{"formula": "Y4AsTe2Se", "sg": "P2/m", "case": "(001) surface, ending in half a plane of Te over 2 Y", "xc": "r2SCAN+rVV10", "outward relaxation of surface Te atoms relative to the slab center [Å]": -0.01}
{"formula": "TiOBr", "sg": "Pmmn", "case": "(001) surface, ending in Br over Ti", "xc": "r2SCAN+U+rVV10", "site-projected magnetic moment of the outermost Ti atoms [μ_B]": 0.68}